Simulation summary

At the r2SCAN+rVV10 level, Ca4Ag4Bi4Ge4(OH)3Se14Cl (P-1) shows an E_form of -0.92 eV/atom.
At the DFT-r2SCAN level, Be3Ga2Si6O18 (P6/mcc) shows an E_form of -2.85 eV/atom.
According to DFT-r2SCAN, Mo5TcGe6Si6 (P2/c) has an E_form of -0.27 eV/atom.
According to DFT-r2SCAN, Ti8Ge3N6 (P-6m2) has an E_form of -1.50 eV/atom.
According to DFT-r2SCAN, HgTi2N (P-3m1) has an E_form of -1.08 eV/atom.
At the DFT-HSE06 level, TiLiSiO4 (Pnma) shows an E_form of -2.87 eV/atom.
According to DFT-r2SCAN, Al17ReZr36C18 (Amm2) has an E_form of -0.72 eV/atom.
According to DFT-r2SCAN, Nb9C6Sb2 (Cm) has an E_form of -0.51 eV/atom.
At the r2SCAN+rVV10 level, BiSbTe4 (P2/m) shows an E_form of -0.08 eV/atom.
According to r2SCAN+rVV10, SnCaCs2I6 (P21/c) has an E_form of -1.45 eV/atom.
According to DFT-HSE06, Tl2GeO3 (R-3m) (without spin polarization) has an E_form of -1.19 eV/atom.
According to DFT-r2SCAN, Mo6Ga2KN9 (P-6c2) has an E_form of -0.51 eV/atom.
According to r2SCANh, Li3SiS (R-3m) has an E_form of -0.97 eV/atom.
According to DFT-r2SCAN, Al23LuB48 (P-62m) has an E_form of -0.07 eV/atom.
According to DFT-r2SCAN, Ta5H4S2 (I4/mmm) has an E_form of -0.36 eV/atom.
At the LAK level, Al2Zn15Mg14Si29P60 (I-4) shows an E_form of -0.48 eV/atom.
At the DFT-r2SCAN level, ScSiTe (P4/nmm) (no spin) shows an E_form of -0.78 eV/atom.
According to DFT-r2SCAN, RuBaO3 (P-6m2) has an E_form of -2.02 eV/atom.
At the DFT-r2SCAN level, CsNaSiAs2 (Fddd) shows an E_form of -0.56 eV/atom.
According to DFT-r2SCAN, CdNi4La (F-43m) has an E_form of -0.22 eV/atom.
At the r2SCAN+rVV10 level, Ag6BiO8(CO3) (R3m) shows an E_form of -0.53 eV/atom.
At the DFT-r2SCAN level, Ru4Nd3CaO12 (Pm) shows an E_form of -2.29 eV/atom.
According to DFT-r2SCAN, Ga12BaO19 (P63mc) has an E_form of -2.17 eV/atom.
According to DFT-r2SCAN, Ga2Fe2Ac3LaO12 (R32) has an E_form of -2.87 eV/atom.